When a single phosphorus impurity atom in Cs₃Ge₈Si₁₅ (space group Pm3̄n, cubic) is calculated with DFT (r2SCAN), the phosphorus heat of solution is 0.24 eV, the phosphorus solution energy E_sol at saturation is 1.10 eV, the volume change per P solute atom is 6.3 Å³ and the change in heat of solution ΔH_sol on going from the elemental reference to saturation is 0.86 eV.